[WC] Ba₂SrCaS₄ (#65) (remark: doubtful: it includes the strain energy of another functional's geometry): Sr₃CaS₄–Ba₃CaS₄ mixing energy (Cmmm endmembers as reference) = 36.21 meV atom⁻¹
[r2SCAN] La2AuZnSi2 (P-6m2), neutral Si vacancy (next to 3 Zn), 24-atom cell: average outward displacement of the defect's nearest neighbors = 0.068 angstrom, maximum host-atom displacement = 0.068 angstrom
[HSE06] Cr3Si-type Nb₃Rh, Sn on the Rh site, sublattice concentration 1/8: electronic DOS in a window of about ±0.4 eV centered on the Fermi energy = 0.616 states/eV per atom
[r2SCAN+SOC] TiTa₂NbC₄ (#119), (100)-oriented surface, 8.8 Å thick film (remark: doubtful: it includes the strain energy of another functional's geometry): specific surface energy = 1.62 J/m²
[HSE06] IrAu₂Zn₅ (#12), neutral antisite Ir on the Zn sublattice (next to 4 Ir and 8 Zn), 32 atoms per supercell, pure elements as reference (remark: doubtful: it includes the strain energy of another functional's geometry): ΔEf = -0.41 eV
[HSE06+D3(BJ)] Zr2TiSnS8 (P2/m), Te substituting for S (site 2 of 4), 1 in 16 (remark: doubtful: it includes the strain energy of another functional's geometry): substitution energy = 1.49 eV
[PET-OMat-S (machine-learned potential)] Pd₂InAl (#123), (110)-oriented surface, 17.3 Å thick film: specific surface energy = 0.92 J/m²
[r2SCAN+D3(BJ)] TaMo₃Se₈ (#6), As on the Se site (site 7 of 8), 6.25% As doping (remark: doubtful: the average over energy may be far from the value at the Fermi level itself, and can even change the other way): electronic DOS in a window of about ±0.4 eV centered on the Fermi energy = 0.340 states/eV per atom
[r2SCAN] dihafnium sulfide (#63): lattice constant a = 3.372 angstrom, length of lattice vector b = 5.844 angstrom, c = 11.72 angstrom, crystal density = 11.19 g/cm³, mean nearest-neighbour (NN) spacing = 2.622 angstrom, mean Hf–neighbor distance (3 nearest neighbors) = 2.622 angstrom [measured: Hf2S (P63/mmc): density 11 g/cm³ (x-ray)]
[PET-MAD-S 1.6 (machine-learned potential)] Y4TeSSe4 (Cm): bulk elastic modulus = 41 GPa
[WC] Ca3PClIBr (Pmmm): me* = 0.36 m_e
[rev-vdW-DF2] La₂Rh₃PtP₄ (#21), neutral antisite Pt on the Rh sublattice (4-fold site), 30-atom simulation cell: electronic DOS in a window of about ±0.4 eV centered on the Fermi energy = 0.446 states/eV per atom
[r2SCAN] TaNbMo₄P₆ (#187), neutral antisite Mo on the Nb sublattice, 48-atom simulation cell: average outward displacement of the defect's nearest neighbors = -0.033 angstrom, maximum host-atom displacement = 0.034 angstrom
[HSE06] ScZrPtPd (F-43m), (110) surface, 9.3 Å film: work function φ = 3.63 eV
[PBEsol] CrPdAs (#62), (001)-oriented surface, 11.3 Å thick film: mean nearest-neighbour (NN) spacing = 2.462 angstrom, film thickness (nucleus to nucleus) = 9.612 angstrom, shortest nearest-neighbor distance = 2.402 angstrom
[HSE06] BaAgBiTe₃ (#11), (010)-oriented surface, 9.0 Å thick film: mean nearest-neighbour (NN) spacing = 2.954 angstrom, film thickness (nucleus to nucleus) = 8.017 angstrom, shortest nearest-neighbor distance = 2.758 angstrom
[LDA] Cs₂LiTlCl₆ (#225), neutral vacant Cl site, 30 atoms per supercell, pure elements as reference (remark: doubtful: it includes the strain energy of another functional's geometry): ΔEf = 1.89 eV
[PBEsol] PdAgS₄ (#13): lowest zone-center optical phonon frequency (negative if imaginary) = 50.83 cm-1
[HSE06] BaPdP (#187) (remark: doubtful): electronic DOS in a window of about ±0.4 eV centered on the Fermi energy = 0.534 states/eV per atom
[PBEsol] Hf₂CrIn (#123): bulk elastic modulus = 129 GPa
[PBEsol] Ca₂LaIr (#62): elastic Debye temperature θD = 202.9 K
[r2SCAN+D3(BJ)] ZrSHBr (#160), sheet, layer count 4 (remark: doubtful): work function φ = 7.02 eV
[r2SCAN+rVV10] TiZrTaSe₆ (#146), sheet, layer count 2: calculated energy gap = 0.00 eV
[vdW-DF-C09] GaVO4 (Cmcm), (110) surface, 4.6 Å film: electron affinity χ = 6.05 eV
[HSE12s] pentacopper silicide (#189), (101̄0)-oriented surface, 11.4 Å thick film: calculated energy gap = 0.00 eV
[HSE06] NbRh (P4/mmm), (101) surface, 11.4 Å film: calculated energy gap = 0.00 eV [measured: bulk NbRh (L1_0, P4/mmm): band gap 0 eV (a metal, no gap)]
[r2SCAN+rVV10] CrFe2Pd8 (C2/m) (remark: not the ground state): calculated energy gap = 0.00 eV
[r2SCAN+D3(BJ)] Sn₂GeSe₆ (#12): ΔHf = -0.34 eV per atom
[rVV10] NbGeTe4 (Cmc21) (remark: without LO-TO splitting): ω_max(Γ) = 224 cm-1
[PBEsol] Fe₄Si₃Ge₅ (#5): S-wave velocity of the polycrystalline material = 3.330 km/s, elastic Debye temperature θD = 443.6 K
[HISS] AgNi₂GaF₈ (#65), (100)-oriented surface, 10.0 Å thick film: IP = 7.59 eV
[PBEsol] Ba₂ZnS₃ (#62), neutral vacant Ba site (10-fold site), 48 atoms per supercell, pure elements as reference (remark: doubtful): ΔEf = 7.08 eV